Task: estimate the PBEsol result for Zr2SeS [Imma].
Answer: electronic density of states near the Fermi level (within about 0.4 eV) 0.615 states/eV per atom and highest Γ-point phonon frequency of the simulation cell 294.4 cm^-1

Task: estimate the PBEsol result for Gd3ZrO [P-4m2].
Answer: electronic density of states near the Fermi level (within about 0.4 eV) 1.063 states/eV per atom and largest single-site spin moment (m_max) 6.941 Bohr magnetons

Task: estimate the r2SCAN result for Y3Ag2In [P4/mmm].
Answer: electronic density of states near the Fermi level (within about 0.4 eV) 0.703 states/eV per atom

Q: What does PBEsol give for CoIr3Ni [Cm]?
A: The electronic density of states near the Fermi level (within about 0.4 eV) is 1.269 states/eV per atom, the spin polarization near the Fermi level is -12.98 %, the modulus of rigidity (Hill average) is 171.7 GPa, the isotropic Young's modulus in the Voigt–Reuss–Hill (VRH) scheme is 436.0 GPa, the highest Γ-point phonon frequency of the simulation cell is 245.9 cm^-1 and the largest single-site spin moment (m_max) is 1.008 Bohr magnetons.